- cobalt palladium boride CoPdB2 [Pmc21, #26], m/n superlattice, m = 1, n = 1: DFT-r2SCAN formation enthalpy -0.04 eV/atom
- Rb2Zn2AsP [P-6m2], 1 + 1 superlattice: rMS-RPBEl V/N 28.7 Å3/atom
- Hf4Co2NiPd intermetallic [Pmm2, #25], m/n superlattice, m = 2, n = 2: DFT (LDA) electronic density of states near the Fermi level (within about 0.4 eV) 0.734 states/eV per atom
- Cr3Sn intermetallic [P63/mmc, #194]: DFT-PBEsol V/N 13.8 Å3/atom
- manganese iron cobalt germanide MnFeCo2Ge2 [Pmc21, #26], m/n superlattice, m = 1, n = 1: DFT-r2SCAN V/N 12.6 Å3/atom
- Ag3Au3Sn2 intermetallic [Pmm2, #25], m/n superlattice, m = 1, n = 1: DFT-r2SCAN electronic density of states near the Fermi level (within about 0.4 eV) 0.286 states/eV per atom
- lithium tantalum oxide LiTaO2 [P63/mmc, #194]: MACE-MPA-0 (machine-learned potential) elastic modulus C44 72.27 GPa, highest Gamma-point phonon wavenumber of the calculated cell 573.7 cm^-1, Poisson's ratio (Hill) 0.262, speed of sound (longitudinal, polycrystalline) 5.712 km s⁻¹, aggregate shear-wave velocity V_S 3.244 km s⁻¹, elastic Debye temperature θ_D 500.7 K
- ordered Ba0.5Ca0.5Mg0.75Cd0.25 [Cmm2, #35], m/n superlattice, m = 2, n = 2: DFT-HSE06 electronic density of states near the Fermi level (within about 0.4 eV) 0.759 states/eV per atom
- Y2Si3Ge3 [Amm2], 1 + 1 superlattice: DFT-r2SCAN formation enthalpy -0.40 eV/atom
- Zr3Cd intermetallic [Pm-3n, #223]: DFT-HSE06 calculated energy band gap 0.00 eV
- titanium niobium carbide TiNbC [P-3m1, #164], m/n superlattice, m = 2, n = 2: r2SCAN+SOC calculated energy band gap 0.00 eV
- ordered Cd0.5Zn0.25Hg0.25S [Pm, #6], m/n superlattice, m = 1, n = 1: PET-OMat-S (machine-learned potential) formation enthalpy -0.54 eV/atom
- potassium gadolinium selenide KGdSe2 [R-3m, #166]: DFT-PBEsol formation enthalpy -1.76 eV/atom
- sodium aluminum telluride NaAlTe2 [P-3m1, #164]: MACE-MPA-0 (machine-learned potential) formation enthalpy -0.63 eV/atom
- Cd2HgSe2Te [Imm2]: DFT-HSE06 unit cell dimension a 4.456 Å, unit cell dimension b 4.463 Å, lattice parameter c 18.77 Å, mass per unit volume 6.324 g/cc, mean NN distance 2.701 Å, average bond length from Hg to its 4 closest atoms 2.753 Å
- MoRuSi [P-6m2]: DFT-r2SCAN unit cell dimension a 4.152 Å, lattice parameter c 2.794 Å, mass per unit volume 8.962 g/cc, mean NN distance 2.523 Å, average bond length from Mo to its 14 closest atoms 2.777 Å
- Cu6InSn intermetallic [P4/mmm, #123], m/n superlattice, m = 1, n = 1: DFT-HSE06 electronic density of states near the Fermi level (within about 0.4 eV) 0.225 states/eV per atom
- Cs2Cd2SbBi [P4mm, #99]: PET-OMat-S (machine-learned potential) elastic modulus C44 5.84 GPa, highest Gamma-point phonon wavenumber of the calculated cell 121.1 cm^-1, Poisson's ratio (Hill) 0.258, speed of sound (longitudinal, polycrystalline) 2.128 km s⁻¹, aggregate shear-wave velocity V_S 1.216 km s⁻¹, elastic Debye temperature θ_D 118.2 K
- Nb2CrRh intermetallic [P4/mmm, #123]: r2SCAN-L (remark: doubtful: it includes the strain energy of another functional's geometry) formation enthalpy -0.17 eV/atom
- TaMoRh2 intermetallic [P4/mmm, #123], m/n superlattice, m = 1, n = 1: MS2 electronic density of states near the Fermi level (within about 0.4 eV) 0.705 states/eV per atom
- LaPtCuZn2 intermetallic [P4/nmm, #129]: PET-OMAD-S (machine-learned potential) (remark: doubtful: it relaxed to a cell whose proportions differ from the given one's by over 8%) V/N 18.3 Å3/atom
- yttrium lanthanum oxide YLa3O [Pm-3m, #221]: TASK electronic density of states near the Fermi level (within about 0.4 eV) 0.816 states/eV per atom
- ordered Ga0.5Al0.5Se0.5S0.5, isolated sheet: HSE06+D3 (remark: doubtful) E_vac − E_CBM 3.20 eV
- CuSiAsS [R3m, #160]: MACE-MPA-0 (machine-learned potential) Hill shear modulus 29.83 GPa, aggregate Young's modulus Y (VRH) 77.90 GPa, elastic modulus C11 112.4 GPa, elastic modulus C12 52.52 GPa, elastic modulus C13 34.99 GPa, elastic modulus C33 132.5 GPa
- ordered YSi0.5Ge0.5 [C2/m, #12], m/n superlattice, m = 2, n = 2: DFT-PBEsol V/N 21.5 Å3/atom
- Rb6TeSe5 [P31m]: mBJ threshold energy for strong absorption (10 per micrometer) 3.596 eV, power reflection coefficient at 589 nm 9.434 %, optical constant n at 589 nm 1.887, extinction coefficient k at 589 nm 0.004, optical constant n at 193 nm 2.379, extinction coefficient k at 193 nm 0.648
- Co2Al2SiGe [P4mm], 1 + 1 superlattice: DFT-r2SCAN (remark: doubtful) electronic density of states near the Fermi level (within about 0.4 eV) 0.352 states/eV per atom, maximum spin magnetic moment on a single atom 0.587 μ_B
- CsCl-type AlIr: AM05 V/N 13.3 Å3/atom
- titanium tungsten carbide Ti2W2C3 [C2/m, #12]: PET-MAD-S 1.6 (machine-learned potential) V/N 11.2 Å3/atom
- SrMg2Au intermetallic [Cmcm, #63]: DFT-r2SCAN unit cell dimension a 4.421 Å, unit cell dimension b 11.39 Å, lattice parameter c 8.319 Å, mass per unit volume 5.285 g/cc, mean NN distance 2.916 Å, average bond length from Au to its 9 closest atoms 2.979 Å
- rubidium scandium selenide RbScSe2 [R3m, #160]: HSE06+BSE lowest direct exciton binding energy 0.389 eV, excitation energy of the lowest-lying bright excitonic state 2.559 eV
- ordered ZrTe0.5Se0.5 [Pmc21, #26], m/n superlattice, m = 1, n = 1: DFT-PBEsol electronic density of states near the Fermi level (within about 0.4 eV) 0.436 states/eV per atom